We ran HSE06 on rhombohedral Bi1 C6 N12 Y3 (space group R3) and found that its alloy formation enthalpy from the R3̄c parent compounds Y₂C₃N₆ and Bi₂C₃N₆ is -0.303 meV per atom.